DFT results

The etch step (*O)3Si(OCH3) + HF(g) + HF(g) → (*O)2SiF(OCH3) + *OH + HF(g) (HF breaking the Si-O back bond, with a second HF as the proton's relay) on α-cristobalite SiO<sub>2</sub>(101) with 4.9 OCH<sub>3</sub> per 100 Å² (cell area 1.63 nm²) was studied in RPBE//r²SCAN+rVV10 (remark: not checked against measurements), where its co-adsorption energy of the two reactant molecules (negative if bound) equals -0.48 eV, its overall reaction energy (isolated reactants to isolated products) equals 1.23 eV, its ΔE<sub>r</sub> for the most favorable site identified (isolated reactants → isolated products) equals 0.22 eV and its reaction energy from separated reactants to adsorbed products equals 1.07 eV.